Ti adatom on Si-terminated CoSi2(111) (fluorite structure), one per surface cell, as-cut d12 = 0.77 Å, second layer (Co), 147 Å² surface cell by DFT-r2SCAN -> avg. Co-Ti bond length, deposit–substrate 2.57 angstrom, avg. Si-Ti bond length, deposit–substrate 2.49 angstrom